- extra Ru atom in borosilicate glass with four B to 15 Si, charge state +1, averaged over cells: r²SCAN (remark: not checked against measurements; the glass is a bond-switching model) barrier to migrate 10 Å from its lowest site 0.43 eV
- single Ga impurity in organosilicate low-k glass (SiCOH) with one methyl group for each three Si, charge state +1, averaged over cells: DD-PBE0 on r2SCAN geometries (remark: not checked against measurements; the glass is a bond-switching model) barrier to migrate 10 Å from its lowest site 0.49 eV